- wurtzite-structure GaN with 16.7% of its cation sites occupied by Gd, +3% biaxially strained (0001) film, disorder represented by a single Ga40Gd8N48 SQS, concerted polarization flip through the flat-layered hexagonal structure: DFT (PBEsol) spontaneous polarization (half the charge switched along c) 107.7 μC/cm²
- cubic In2O3, O_{i}, total magnetic moment 1 μB for q = -1 and 0 μB for q = -2: DD-r2SCAN (remark: one charge is never the lowest (negative U); such barriers missed their lab check, and real ones can be far lower) classical capture barrier from the configuration-coordinate curves (electron capture at charge -1) 0.05 eV, Marcus capture barrier (electron capture at charge -1) 0.03 eV